First-principles data

## orthorhombic MgSb2 in Pna21
PET-OMat-S (machine-learned potential) results
formation energy from the elements: -0.11 eV/atom

## BaPdO3 in R-3
DFT-PBEsol results
V/N: 15.1 Å³ per atom

## rhombohedral In2Al5As6Sb in R3m
DFT-r2SCAN results
V/N: 25.2 Å³ per atom

## trigonal ZrNiCuAl in P-3m1
DFT-PBEsol results
intrinsic resistivity at 300 K: 30.3 micro-ohm cm

## tetragonal LaPtGe3 in I4mm, +3% [001] uniaxial strain
r2SCAN+SOC results
V/N: 20.5 Å³ per atom

## Y3InO6 in R3
HSEsol results
V/N: 13.7 Å³ per atom

## rhombohedral NiCoGe2Si2 in R3m
DFT-r2SCAN results
near-Fermi-level density of states (DOS, window half-width ≈ 0.2 eV): 0.190 states/eV per atom
polarization-averaged intraband plasma energy: 5.360 eV
in-plane Drude plasma frequency: 5.400 eV
ħω_p,c: 5.281 eV
direction-averaged ρλ: 16.18 10⁻¹⁶ Ω m²
ρλ perpendicular to the c-axis: 15.98 10⁻¹⁶ Ω m²

## orthorhombic RbTlGeCl5Br in Imm2
B3PW91 results
alloy formation enthalpy from the I4mm parent compounds Rb2GeCl5Br and Tl2GeCl5Br: 0.726 meV/atom